Simulation summary

Task: estimate the HISS result for monoclinic NiGeF4 (space group C2/c, no. 15) (at 3 GPa).
Answer: largest local magnetic moment (spin contribution) 1.808 Bohr magnetons

Task: estimate the vdW-DF-cx result for LiAlSiS4 (space group I-4).
Answer: calculated band gap E_g 3.46 eV

Q: What does GGA-PBEsol give for hexagonal UCoAl (space group P-62m, no. 189) (+1.5% biaxial strain in the (0001) plane)?
A: The unit cell dimension a is 6.538 angstrom, the c lattice constant is 3.928 angstrom, the calculated density is 11.10 g/cm^3, the mean nearest-neighbour distance is 2.601 angstrom, the minimum distance from Al to its nearest neighbors is 2.496 angstrom and the maximum first-shell bond length around aluminum is 3.107 angstrom.
In the lab, unstrained UCoAl (Fe2P type, P-62m) shows a = 6.686 Å.

Task: estimate the r2SCAN meta-GGA result for rhombohedral Pt3AuAs8 (space group R-3, no. 148).
Answer: formation energy per atom -0.44 eV per atom

Task: estimate the GGA-PBEsol result for a sheet of ZrSnSSe3 (+2% uniaxial strain in its plane, at right angles to a shortest lattice vector, other dimensions held).
Answer: strain energy 2.519 meV/atom and uniaxial stress as force per unit width (positive for tension) 0.991 N/m

Task: estimate the HSE06 hybrid DFT result for tetragonal Cs4RbAuO2S (space group P4/mmm, no. 123).
Answer: calculated band gap E_g 2.34 eV

Task: estimate the SevenNet-0 (machine-learned potential) result for tetragonal NiAl2B2 (space group P4/mbm, no. 127).
Answer: isotropic shear modulus μ (Hill approximation) 48.65 GPa, VRH Young's modulus 129.7 GPa, C11 216.2 GPa, C12 117.8 GPa, C13 76.92 GPa and C33 198.1 GPa

Task: estimate the optB88-vdW result for tetragonal CrRu5Si4 (space group P4/mmm, no. 123) (remark: not the ground state; doubtful).
Answer: spin polarization P close to the Fermi level 29.80 %